AgPt3Ca2Ge4 (P-4m2, #115) by DFT-r2SCAN -> interband part of Im ε(ω) at a photon energy of 3 eV 5.6, interband part of Im ε(ω) at a photon energy of 5 eV 7.0